## Li2PtH6(111) slab (space group Fm-3m, #225), 7.6 Å slab
optB88-vdW results
electron affinity: 2.94 eV

## Mg2GaAl3O8 (space group R3m), neutral Mg-on-Al antisite, 56-atom cell
SCAN0 results
computed widest gap near the Fermi level: 5.260 eV
computed gap between filled and empty levels: 1.256 eV
net spin moment of the cell: 1 μB
largest spin moment on one atom: 0.245 μB

## Zn2Cd3HgS4Se2 (space group P1, #1)
Stillinger-Weber (force field) results
bulk modulus: 67 GPa

## SrCa5Se6 (space group C2/m, #12), Cl dopant on a Se site (site 1 of 2), 1-in-18 replacement
MACE-MPA-0 (machine-learned potential) results
substitution energy: 0.05 eV